Computed values

Compound	Case	Theory	Remark	Result
thermal ALD of CuAl2 on Al/Cu-terminated θ-CuAl2(101) from Cu(hfac)(cod), then Al(CH3CH(CH2)CH3)3	doses: 10 Pa for 2 s then 100 Pa for 10 s, with 5 s purges, cod: 1,5-cyclooctadiene, hfac: hexafluoroacetylacetonate	a mean-field microkinetic model on rev-vdW-DF2 (worse than guessing on published processes)	this model missed its lab check; the precursor already loosens a ligand as it lands; the model has no sink for the precursor's carbon, so any that stays limits growth; saturation is unsure, as dense layers rebuild the surface; no growth of CuAl2, with solid C favoured; that may be false, as this functional puts deposition too far uphill; the co-reactant alone keeps depositing its own metal	net number of Al atoms deposited per unit area per cycle at 200 °C 0.00 atoms/nm²; net number of Cu atoms deposited per unit area per cycle at 200 °C 0.00 atoms/nm²; net number of Al atoms deposited per unit area per cycle at 300 °C 0.00 atoms/nm²; net number of Cu atoms deposited per unit area per cycle at 300 °C 0.00 atoms/nm²; net number of Al atoms deposited per unit area per cycle at 400 °C 0.00 atoms/nm²; net number of Cu atoms deposited per unit area per cycle at 400 °C 0.00 atoms/nm²
thermally driven ALD of Ni₂Al₃ on (10-11)-oriented, Al-terminated Ni₂Al₃ with Ni(MeNC(Me)NMe)2 pulsed first, Al(CH₃)₂Cl second and H₂ third	doses: 10 Pa for 2 s then 100 Pa for 10 s then 100 Pa for 10 s, with 5 s purges, Me-amd: N,N'-dimethylacetamidinate	a mean-field microkinetic model on rev-vdW-DF2 (worse than guessing on published processes)	this model missed its lab check; growth from the precursor alone may be false; the precursor already loosens a ligand as it lands; the model has no sink for the precursor's carbon, so any that stays limits growth; saturation is unsure, as dense layers rebuild the surface; by-products leave only because the model's crowding weakens their binding; growth, off the film's composition, with solid AlN favoured; the amount may depend on the film's assumed reach; the co-reactant alone keeps depositing its own metal	net number of Al atoms deposited per unit area per cycle at 400 °C 23 atoms/nm²; net number of Ni atoms deposited per unit area per cycle at 400 °C 3.4 atoms/nm²
thermal ALD of ZrAl3 on Al-terminated D023-ZrAl3(110) from Zr(N(CH3)2)3Cp, then Al(CH3)2Cl, then H2	doses: 10 Pa for 2 s then 100 Pa for 10 s then 100 Pa for 10 s, with 5 s purges	a mean-field microkinetic model on optB88-vdW//rev-vdW-DF2 (worse than guessing on published processes)	this model missed its lab check; the model has no sink for the precursor's carbon, so any that stays limits growth; no growth of ZrAl3, with solid ZrC favoured; that may be false, as this functional puts deposition too far uphill	net number of Al atoms deposited per unit area per cycle at 100 °C 0.00 atoms/nm²; net number of Zr atoms deposited per unit area per cycle at 100 °C 0.00 atoms/nm²; net number of Al atoms deposited per unit area per cycle at 200 °C -0.019 atoms/nm²; net number of Zr atoms deposited per unit area per cycle at 200 °C -0.0064 atoms/nm²
thermal ALD of NiAl on Al/Ni-terminated NiAl(110) from Ni(acac)2, then AlH3(N(CH3)3)	doses: 10 Pa for 2 s then 100 Pa for 10 s, with 5 s purges, acac: acetylacetonate	a mean-field microkinetic model on optB88-vdW//rev-vdW-DF2 (worse than guessing on published processes)	this model missed its lab check; the model has no sink for the precursor's carbon, so any that stays limits growth; saturation is unsure, as dense layers rebuild the surface; the cycles deposit an excess of the co-reactant's metal, off the film's composition, with solid Al2O3 favoured; the co-reactant alone keeps depositing its own metal; not yet steady	net number of Al atoms deposited per unit area per cycle at 100 °C 320000 atoms/nm²; net number of Ni atoms deposited per unit area per cycle at 100 °C 1.3 atoms/nm²; net number of Al atoms deposited per unit area per cycle at 300 °C 1.2e+07 atoms/nm²; net number of Ni atoms deposited per unit area per cycle at 300 °C 1.3 atoms/nm²
thermal ALD of Al3Sc on Al/Sc-terminated Al3Sc(111) from Sc(N(CH3)2)3, then Al(CH3CH(CH2)CH3)3	doses: 10 Pa for 2 s then 100 Pa for 10 s, with 5 s purges	a mean-field microkinetic model on rev-vdW-DF2 (worse than guessing on published processes)	this model missed its lab check; growth from the precursor alone may be false; the model has no sink for the precursor's carbon, so any that stays limits growth; saturation is unsure, as dense layers rebuild the surface; the cycles deposit an excess of the co-reactant's metal, with solid AlN favoured; the co-reactant alone keeps depositing its own metal; not yet steady	net number of Al atoms deposited per unit area per cycle at 400 °C 500000 atoms/nm²; net number of Sc atoms deposited per unit area per cycle at 400 °C 0.012 atoms/nm²
thermal ALD of TiAl on Al-terminated γ-TiAl(110) from Ti(CH3CH(CH3)O)4, then Al(CH3)3, then H2	doses: 10 Pa for 2 s then 100 Pa for 10 s then 100 Pa for 10 s, with 5 s purges	a mean-field microkinetic model on r2SCAN+rVV10//rev-vdW-DF2 (worse than guessing on published processes)	this model missed its lab check; the model has no sink for the precursor's carbon, so any that stays limits growth; saturation is unsure, as dense layers rebuild the surface; the slab's lower magnetic state isn't used; no growth of TiAl, with solid TiC favoured; that may be false, as this functional puts deposition too far uphill	net number of Al atoms deposited per unit area per cycle at 100 °C -0.0050 atoms/nm²
thermal ALD of RuAl on Al-terminated RuAl(100) from Ru(acac)2(CO)2, then Al(CH3CH(CH2)CH3)3	doses: 10 Pa for 2 s then 100 Pa for 10 s, with 5 s purges, acac: acetylacetonate	a mean-field microkinetic model on r2SCAN+rVV10//rev-vdW-DF2 (worse than guessing on published processes)	this model missed its lab check; the precursor already loosens a ligand as it lands; the model has no sink for the precursor's carbon, so any that stays limits growth; no growth of RuAl, with solid Al2O3 favoured; that may be false, as this functional puts deposition too far uphill; the co-reactant alone keeps depositing its own metal	net number of Al atoms deposited per unit area per cycle at 300 °C 0.017 atoms/nm²
thermal ALD of CuAl on Al/Cu-terminated η2-CuAl(001) (axes b < c < a) from Cu(P(CH3)3)Cp, then Al(CH3)3	doses: 10 Pa for 2 s then 100 Pa for 10 s, with 5 s purges	a mean-field microkinetic model on rev-vdW-DF2 (worse than guessing on published processes)	this model missed its lab check; the precursor already loosens a ligand as it lands; the model has no sink for the precursor's carbon, so any that stays limits growth; saturation is unsure, as dense layers rebuild the surface; no growth of CuAl, with solid C favoured; that may be false, as this functional puts deposition too far uphill	net number of Al atoms deposited per unit area per cycle at 100 °C 0.00 atoms/nm²; net number of Cu atoms deposited per unit area per cycle at 100 °C 0.00 atoms/nm²; net number of Al atoms deposited per unit area per cycle at 200 °C 0.00 atoms/nm²; net number of Cu atoms deposited per unit area per cycle at 200 °C 0.022 atoms/nm²
thermal ALD of IrAl on Al/Ir-terminated IrAl(110) from Ir(EtCp)(cod), then Al(C2H5)3	doses: 10 Pa for 2 s then 100 Pa for 10 s, with 5 s purges, cod: 1,5-cyclooctadiene	a mean-field microkinetic model on RPBE//rev-vdW-DF2 (worse than guessing on published processes)	this model missed its lab check; the model has no sink for the precursor's carbon, so any that stays limits growth; no growth of IrAl; that may be false, as this functional puts deposition too far uphill	net number of Al atoms deposited per unit area per cycle at 100 °C 0.00 atoms/nm²; net number of Ir atoms deposited per unit area per cycle at 100 °C 0.00 atoms/nm²